First-principles data

At the LDA level, the As_Ni defect in δ-Ni₂Al₃ (space group P-3m1) (on 1 of 18 sublattice sites) (remark: doubtful: it includes the strain energy of another functional's geometry) shows a substitution energy of 2.32 eV.

At the r2SCAN level, the Ge_Sb defect in ScSbO₄ (space group I4₁md) (on 1 of 4 sublattice sites) shows a substitution energy of 1.87 eV.

According to r2SCAN-L, the Ca_Y defect in SrY₂O₄ (strontium yttrium oxide) (space group Fd-3m) (on 1 of 8 sublattice sites) (remark: doubtful: it includes the strain energy of another functional's geometry) has a substitution energy of 3.99 eV.

At the SevenNet-l3i5 (machine-learned potential) level, the C_As defect (site 1 of 4) in ordered Ga₀.₈₇₅Al₀.₁₂₅As (space group Cmm2) (on 1 of 16 sublattice sites) shows a substitution energy of 2.20 eV.